Calculated properties

1. InAlNAs [Pmm2]: PET-MAD-S 1.6 (machine-learned potential) frequency of the lowest Γ-point optical mode (negative values denote imaginary frequencies) 101.3 1/cm
2. cubic GeTe [Fm-3m]: HSE06 (remark: doubtful: the step to a band edge, which was taken from another method's bands, may not hold here) calculated band gap 0.6 eV; vs observed: GeTe (amorphous): optical gap 0.5 eV (300 K, photon energy where absorption coefficient is 100 cm-1, optical absorption)
3. TiGe2O6 [C222, #21]: PBEsol unit cell dimension a 5.412 angstrom, lattice constant b 9.735 angstrom, cell length c 6.043 angstrom, ρ 3.016 g/cm^3, avg. NN distance rNN 1.748 angstrom
4. Al2AsP [P3m1], P3m1 order with 17% unlike pairs: LDA unit cell dimension a 3.920 angstrom, cell length c 19.20 angstrom, ρ 3.118 g/cm^3, avg. NN distance rNN 2.386 angstrom
5. SrMn2SbBi [P3m1]: optB88-vdW magnetic moment 0.0 μ_B/atom
6. ordered Sn0.2Si0.8 [C2, #5]: AM05 calculated lowest direct band-gap energy E_dir 1.036 eV
7. InB2Sb2As [P3m1], at 6 GPa: PBEsol volume per atom 20 Å^3/atom
8. Ru3Si [Fm-3m, #225]: PBE magnetic moment 0.4 μ_B/atom